Compound & Space group & System & Functional & Remark & Result \\
\hline
Ta2Mo2S7Se & P3m1, No. 156 & - & PBE+D3(BJ) & doubtful & density of states within about 0.4 eV of the Fermi level 0.334 states/eV per atom \\
cubic tricesium hexafluoroaluminate & Fm-3m, No. 225 & neutral Cs vacancy defect (6-fold site), pure-element reservoirs, 40-atom supercell & r²SCAN+D4 & doubtful: the cells may differ in a second way, such as a distortion that only some of them made, so their differences needn't come from the stated change & formation energy 6.1 eV \\